Ta3ReS6 (space group No. 182) by DFT-r2SCAN => ΔEf -1.07 eV per atom
MnIrAl (space group No. 194) by DFT-r2SCAN => total magnetic moment per atom 0.00 Bohr magnetons per atom
cubic RbNiF3 (space group No. 221) by r2SCAN+U => maximum on-site magnetic moment 1.75 Bohr magnetons, μ_0M_s 0.00 T, energy of the lowest non-ferromagnetic order relative to the ferromagnetic state -63 meV per magnetic atom; vs measured: RbNiF3 (P63/mmc): saturation magnetisation 0.125 T
Lu4ZrTl3 (space group No. 140) by DFT-r2SCAN => ΔEf -0.34 eV per atom
ZrIr4Be (space group No. 123) by DFT-r2SCAN => ΔEf -0.71 eV per atom
Ti2Mo3As4 (space group C2/m) by DFT-r2SCAN => total magnetic moment per atom 0.00 Bohr magnetons per atom
antiperovskite K3AuO by r2SCAN+rVV10 => mass per unit volume 3.95 g/cm3, energy of cohesion 2.69 eV per atom
MnCrF4 (space group P-1) by r2SCAN+U => ΔEf -2.81 eV per atom
Tl2PtCl6 (space group No. 225) by HSEsol => total magnetic moment per atom 0.00 Bohr magnetons per atom
CsAgNpS3 (space group No. 63) by DFT-r2SCAN => maximum on-site magnetic moment 3.00 Bohr magnetons, μ_0M_s 0.21 T
HgCdSiTe4 (space group No. 82) by DFT-r2SCAN => decomposition energy (negative if stable) 6 meV atom⁻¹, energy of cohesion 2.44 eV per atom
NiTi(BO3)2 (space group R-3) by r2SCAN+U => maximum on-site magnetic moment 1.73 Bohr magnetons, μ_0M_s 0.00 T, energy of the lowest non-ferromagnetic order relative to the ferromagnetic state -1 meV per magnetic atom
LuOF (space group No. 164), non-spin-polarized by HSE06+D3 => atomic volume 12.5 Å³ per atom
UO (space group No. 166) by r2SCAN+U => maximum on-site magnetic moment 2.33 Bohr magnetons, μ_0M_s 0.00 T, spin polarization ratio at the Fermi energy (absolute value) 0.0 %, energy of the lowest non-ferromagnetic order relative to the ferromagnetic state -84 meV per magnetic atom
Ca3AlSb3 (space group No. 62) by r2SCAN+rVV10 => mass per unit volume 4.03 g/cm3, decomposition energy (negative if stable) 27 meV atom⁻¹, energy of cohesion 3.67 eV per atom; vs measured: Ca3AlSb3 (orthorhombic, Pnma): density 4.14 g/cm³ (calculated from X-ray cell)
Co2Mn3O8 (space group No. 31) by DFT-r2SCAN => ΔEf -1.81 eV per atom
Cs2AgTcBr6 (space group No. 225) by DFT-r2SCAN => ΔEf -1.12 eV per atom
GaTa(BO3)2 (space group No. 148) by DFT-r2SCAN => mass per unit volume 4.98 g/cm3, decomposition energy (negative if stable) 140 meV atom⁻¹, energy of cohesion 6.46 eV per atom
K2PtBiAs (space group No. 38) by DFT-r2SCAN => total magnetic moment per atom 0.00 Bohr magnetons per atom
GdCoIr2B2 (space group No. 191) by DFT-r2SCAN => ΔEf -0.65 eV per atom
PrBi2O4I (space group P4/mmm) by DFT-PBE (remark: 4f moments left out) => total magnetic moment per atom 0.00 Bohr magnetons per atom
La3Al4B12 (space group No. 123) by DFT-PBE => bulk modulus B 125 GPa
YbNi4P2 (space group No. 136) by the free ion's multiplets => effective paramagnetic moment μ_eff of the isolated f-electron ion at 300 K 4.5 Bohr magnetons
Mn2C6SbBr (space group No. 156) by r2SCAN+rVV10 => mass per unit volume 3.78 g/cm3, decomposition energy (negative if stable) 164 meV atom⁻¹, energy of cohesion 5.82 eV per atom, density of states at the Fermi energy 0.05 per eV per atom